First-principles data

Within r²SCAN, Y4Au3Sb (I4/mmm) (remark: without LO-TO splitting) is found to have a highest zone-center phonon of 170 cm⁻¹.
NbCoSi (F-43m, No. 216) (same cell size and shape as MoCoSi) was studied in SevenNet-l3i5 (machine-learned potential) (remark: without LO-TO splitting), where its highest zone-center phonon equals 321 cm⁻¹.
Au3AsSe4 (P-43m, No. 215) was studied in MACE-MPA-0 (machine-learned potential) (remark: without LO-TO splitting), where its highest zone-center phonon equals 165 cm⁻¹.
SrPdSn2 (Cmcm, No. 63) was studied in HSE (remark: without LO-TO splitting), where its highest zone-center phonon equals 189 cm⁻¹.
Within r²SCAN, Lu3NbO7 (Cmcm, No. 63) (remark: without LO-TO splitting) is found to have a highest zone-center phonon of 926 cm⁻¹.
YRh2Zn3 (P6/mmm, No. 191) was studied in HSE (remark: without LO-TO splitting), where its highest zone-center phonon equals 261 cm⁻¹.
Within PET-OMAD-S (machine-learned potential), Tl2ZnS2 (Ibam) (remark: without LO-TO splitting) is found to have a highest zone-center phonon of 295 cm⁻¹.
Within SevenNet-0 (machine-learned potential), ordered LaLiHf0.5Zr0.5Pt2 (C222, No. 21) (remark: without LO-TO splitting) is found to have a highest zone-center phonon of 372 cm⁻¹.
Within HSE, Sc2ZrIn (P4/mmm, No. 123) (remark: without LO-TO splitting) is found to have a highest zone-center phonon of 211 cm⁻¹.
Within MACE-MPA-0 (machine-learned potential), CsAu2P (I41/amd, No. 141) (remark: without LO-TO splitting) is found to have a highest zone-center phonon of 384 cm⁻¹.
TiMo2 (P63/mmc) was studied in HSE (remark: without LO-TO splitting), where its highest zone-center phonon equals 350 cm⁻¹.
Within PET-OMat-S (machine-learned potential), BeHg2Zn2Se5 (R3m, No. 160) (remark: without LO-TO splitting) is found to have a highest zone-center phonon of 510 cm⁻¹.
Cs2NaP (P63/mmc, No. 194) was studied in r²SCAN (remark: without LO-TO splitting), where its highest zone-center phonon equals 177 cm⁻¹.
Mn2PdNi6 (C2/m) was studied in SevenNet-0 (machine-learned potential) (remark: without LO-TO splitting), where its highest zone-center phonon equals 256 cm⁻¹.
Within GGA-PBEsol, Ag3TeS3F (R3m, No. 160) (remark: without LO-TO splitting) is found to have a highest zone-center phonon of 355 cm⁻¹.
Within GGA-PBEsol, ZnInGaSe2Te2 (C2, No. 5) (remark: without LO-TO splitting) is found to have a highest zone-center phonon of 234 cm⁻¹.
tetragonal CaTiO3 (+1.5% axial strain along [110] at fixed cross-section) was studied in r²SCAN (remark: without LO-TO splitting), where its highest zone-center phonon equals 831 cm⁻¹.
Within PET-MAD-S 1.6 (machine-learned potential), Lu2AuCu (Pmc21, No. 26) (remark: without LO-TO splitting) is found to have a highest zone-center phonon of 153 cm⁻¹.
HfTi2Si3 (C2/c, No. 15) was studied in GGA-PBEsol (remark: without LO-TO splitting), where its highest zone-center phonon equals 469 cm⁻¹.
MgZn5S4Te2 (R3, No. 146) was studied in GGA-PBEsol (remark: without LO-TO splitting), where its highest zone-center phonon equals 312 cm⁻¹.
Within SevenNet-0 (machine-learned potential), CaCuOSe (P4/nmm) (remark: without LO-TO splitting) is found to have a highest zone-center phonon of 475 cm⁻¹.
Mn3Au5 (P4/mmm, No. 123) was studied in PET-OMat-S (machine-learned potential) (remark: without LO-TO splitting), where its highest zone-center phonon equals 184 cm⁻¹.
Within PET-OMAD-S (machine-learned potential), ordered Zn0.5Mg0.5Se (Pmc21, No. 26) (remark: without LO-TO splitting) is found to have a highest zone-center phonon of 287 cm⁻¹.
Within SevenNet-0 (machine-learned potential), Rh5NiCu4 (P3m1) (remark: without LO-TO splitting) is found to have a highest zone-center phonon of 254 cm⁻¹.